* monoclinic ordered Zr₀.₂₅Ti₀.₇₅SSe (space group No. 8): vdW-DF-C09 (remark: doubtful: it includes the strain energy of another functional's geometry) formation energy referenced to the P63mc phases of ZrSSe and TiSSe 16.55 meV per atom
* monoclinic ordered Zr₀.₅Ti₀.₅SSe (space group No. 8): vdW-DF-C09 (remark: doubtful: it includes the strain energy of another functional's geometry) formation energy referenced to the P63mc phases of ZrSSe and TiSSe 17.84 meV per atom